SiC (space group P63mc, hexagonal), Nb substituting for Si at the Si core of an intrinsic (vacancy-type) Frank partial, 4H polytype, b = 1/4[0001], line direction ⟨11-20⟩, fault plane (0001), lowest-energy core found, one defect every 12.3 Å along the line
functional: r²SCAN
remark: this method missed its lab check in Si
segregation energy to the dislocation for charge state +1, sign chosen so that positive means attraction: 1.32 eV
segregation energy to the dislocation for charge state 0, sign chosen so that positive means attraction: 1.82 eV
segregation energy to the dislocation for charge state -1, sign chosen so that positive means attraction: 2.53 eV

Si (space group Fd-3m, cubic), Zr interstitial at the Lomer dislocation, Burgers vector 1/2⟨110⟩, line along ⟨110⟩, glide plane (001), core structure: 5/7 ring, one defect per 15.4 Å of line
functional: r²SCAN
remark: this method missed its lab check; may be much too strong, as the cell's other dislocations add to the shear; the crystal between the cell's cores is strongly sheared
segregation energy from the bulk (charge state +1) to the dislocation core (charge state 0), Fermi level at mid-gap, sign chosen so that positive means attraction: 1.88 eV
segregation energy to the dislocation for charge state +1, sign chosen so that positive means attraction: 1.62 eV
segregation energy to the dislocation for charge state 0, sign chosen so that positive means attraction: 2.13 eV

aluminum nitride AlN (space group P63mc, hexagonal), substitutional Ni on the Al site at a pure-edge threading dislocation (b = a), Burgers vector 1/3⟨11-20⟩, line along [0001], glide plane (1-100), core structure: 4 ring, one defect per 10.0 Å of line
functional: r²SCAN
remark: this method missed its lab check in Si; the clean core has a lower form, which was corrected for; the core shifts or is rebuilt, so it depends on the defects' spacing
segregation energy to the dislocation for charge state -1, sign chosen so that positive means attraction: 1.59 eV
segregation energy to the dislocation for charge state +1, sign chosen so that positive means attraction: 1.91 eV
segregation energy to the dislocation for charge state 0, sign chosen so that positive means attraction: 1.20 eV

gallium nitride GaN (space group P63mc, hexagonal), interstitial Be at the threading screw (c-type) dislocation, pure screw, b = [0001] along its own line, minimum-energy core found, single defect in a cell 10.4 Å long along the line
functional: HSE06 on r²SCAN geometries
remark: the same calculation in r2SCAN missed its lab check in Si
binding energy to the dislocation (positive = attractive) at a Fermi level 1.36 eV above the VBM: 2.44 eV
binding energy to the dislocation (positive = attractive) at a Fermi level 3.07 eV above the VBM: 5.60 eV

Ta (space group Im-3m, cubic), Ti substituting for Ta at a ⟨100⟩ edge dislocation, b = ⟨100⟩, line direction ⟨011⟩, slip plane (011), defect spacing of 9.3 Å along the line
functional: r²SCAN on PBEsol geometries
remark: this method missed its lab check
segregation energy to the dislocation, sign chosen so that positive means attraction: 0.60 eV

indium phosphide InP (space group F-43m, cubic), substitutional Ga on the In site at the In-core 90° Shockley partial, Burgers vector 1/6⟨112⟩, line along ⟨110⟩, glide plane (111), core structure: glide set, with the double-period reconstruction, one defect per 16.7 Å of line
functional: dielectric-dependent r²SCAN hybrid on r²SCAN geometries
remark: the same calculation in r2SCAN missed its lab check in Si
segregation energy to the dislocation for charge state 0, sign chosen so that positive means attraction: 0.17 eV

Nb (space group Im-3m, cubic), 1/2⟨111⟩ edge dislocation with an Cl interstitial, b = 1/2⟨111⟩, line direction ⟨112⟩, slip plane (110), defect spacing of 8.0 Å along the line
functional: GGA-PBEsol
remark: the same calculation in r2SCAN missed its lab check in other metals
segregation energy to the dislocation, sign chosen so that positive means attraction: 1.23 eV

C (space group Fd-3m, cubic), Ti substituting for C at the 30° Shockley partial, Burgers vector 1/6⟨112⟩, line along ⟨110⟩, glide plane (111), core structure: glide set, with its core atoms paired along the line, one defect per 10.1 Å of line
functional: r²SCAN
remark: this method missed its lab check in Si
binding energy to the dislocation (positive = attractive) at a Fermi level 0.07 eV above the VBM: 3.88 eV
binding energy to the dislocation (positive = attractive) at a Fermi level 4.16 eV above the VBM: 4.78 eV

zinc sulfide ZnS (space group F-43m, cubic), substitutional P on the S site at the S-core 30° Shockley partial, Burgers vector 1/6⟨112⟩, line along ⟨110⟩, glide plane (111), core structure: glide set, unreconstructed, one defect per 15.2 Å of line
functional: HSE06 on r²SCAN geometries
remark: the same calculation in r2SCAN missed its lab check in Si; includes the potential of a charged line, which depends on the cell
binding energy to the dislocation (positive = attractive) at a Fermi level 1.42 eV above the VBM: 1.71 eV
binding energy to the dislocation (positive = attractive) at a Fermi level 3.14 eV above the VBM: -0.31 eV

gallium arsenide GaAs (space group F-43m, cubic), C_As at the Ga core of the vacancy-type Frank partial, (111) stacking fault bounded by a 1/3⟨111⟩ partial running along ⟨110⟩, minimum-energy core found, linear defect density 1 per 16.0 Å
functional: r²SCAN
remark: this method missed its lab check in Si; includes the potential of a charged line, which depends on the cell
binding energy to the dislocation (positive = attractive) at a Fermi level 0.09 eV above the VBM: 0.65 eV
binding energy to the dislocation (positive = attractive) at a Fermi level 0.85 eV above the VBM: 0.38 eV

BAs (space group F-43m, cubic), substitutional Au on the B site at the B-core 30° Shockley partial, Burgers vector 1/6⟨112⟩, line along ⟨110⟩, glide plane (111), core structure: glide set, with its core atoms paired along the line, one defect per 13.5 Å of line
functional: HSE06 on r²SCAN geometries
remark: the same calculation in r2SCAN missed its lab check in Si
binding energy to the dislocation (positive = attractive) at a Fermi level 0.12 eV above the VBM: 2.08 eV
binding energy to the dislocation (positive = attractive) at a Fermi level 1.16 eV above the VBM: 1.62 eV

Pt (space group Fm-3m, cubic), Pt-site Cr impurity at the 60° dislocation (b = 1/2⟨110⟩), b = 1/2⟨110⟩, line direction ⟨110⟩, slip plane (111), defect spacing of 8.3 Å along the line
functional: GGA-PBEsol
remark: the same calculation in r2SCAN missed its lab check in other metals
segregation energy to the dislocation, sign chosen so that positive means attraction: 0.03 eV

Mo (space group Im-3m, cubic), substitutional Ga on the Mo site at the 1/2⟨111⟩ 71° mixed dislocation, b = 1/2⟨111⟩, line direction ⟨111⟩, slip plane (110), defect spacing of 8.1 Å along the line
functional: r²SCAN on PBEsol geometries
remark: this method missed its lab check in other metals
segregation energy to the dislocation, sign chosen so that positive means attraction: 0.70 eV

AlAs (space group F-43m), As on Al's site at the As core of the 90° Shockley partial, Burgers vector 1/6⟨112⟩, line along ⟨110⟩, glide plane (111), core structure: glide set, with the double-period reconstruction, one defect per 16.1 Å of line
functional: r²SCAN
remark: this method missed its lab check in Si
binding energy to the dislocation (positive = attractive) at a Fermi level 0.78 eV above the VBM: 0.93 eV
binding energy to the dislocation (positive = attractive) at a Fermi level 1.18 eV above the VBM: 1.63 eV

zinc oxide ZnO (space group P63mc, hexagonal), interstitial Cu at the ⟨a+c⟩ mixed TD, 1/3⟨11-23⟩(1-100) slip system, dislocation line along [0001], lowest-energy core configuration found, 1 defect per 10.4 Å of dislocation length
functional: r²SCAN
remark: this method missed its lab check in Si; may not be converged with the cell's size
segregation energy to the dislocation for charge state +1, sign chosen so that positive means attraction: 1.69 eV

zinc telluride ZnTe (space group F-43m, cubic), Na interstitial at the perfect screw dislocation, b = 1/2⟨110⟩, ξ ∥ ⟨110⟩, lowest-energy core among those found, 17.3 Å of line per defect
functional: r²SCAN
remark: this method missed its lab check in Si; the core shifts or is rebuilt, so it depends on the defects' spacing
segregation energy to the dislocation for charge state +1, sign chosen so that positive means attraction: 0.61 eV

Ge (space group Fd-3m, cubic), Te substituting for Ge at the 90° Shockley partial, Burgers vector 1/6⟨112⟩, line along ⟨110⟩, glide plane (111), core structure: glide set, with the double-period reconstruction, one defect per 16.1 Å of line
functional: HSE06 on r²SCAN geometries
remark: the same calculation in r2SCAN missed its lab check in Si; an electronic state is unsure
segregation energy from the bulk (charge state +2) to the dislocation core (charge state +1), Fermi level at mid-gap, sign chosen so that positive means attraction: 0.74 eV
segregation energy to the dislocation for charge state +1, sign chosen so that positive means attraction: 0.95 eV

cadmium telluride CdTe (space group F-43m, cubic), Cd-site Sn at the 30° Te-core Shockley partial, dislocation with b = 1/6⟨112⟩ and u = ⟨110⟩ on the (111) slip plane, lowest-energy core found, one defect per 18.5 Å of dislocation
functional: HSE06 on r²SCAN geometries
remark: the same calculation in r2SCAN missed its lab check in Si; includes the potential of a charged line, which depends on the cell
binding energy to the dislocation (positive = attractive) at a Fermi level 0.82 eV above the VBM: 0.94 eV
binding energy to the dislocation (positive = attractive) at a Fermi level 1.46 eV above the VBM: 0.42 eV

GaSb (space group F-43m), interstitial Cu at the Ga core of the 90° Shockley partial, Burgers vector 1/6⟨112⟩, line along ⟨110⟩, glide plane (111), core structure: glide set, with the double-period reconstruction, one defect per 17.3 Å of line
functional: dielectric-dependent r²SCAN hybrid on r²SCAN geometries
remark: the same calculation in r2SCAN missed its lab check in Si; includes the potential of a charged line, which depends on the cell; an electronic state is unsure
segregation energy to the dislocation for charge state +1, sign chosen so that positive means attraction: 0.74 eV